[r2SCAN] C2Lu3 (#164): elastic modulus C33 = 82.69 GPa, elastic modulus C44 = 12.90 GPa, Poisson's ratio (Hill) = 0.260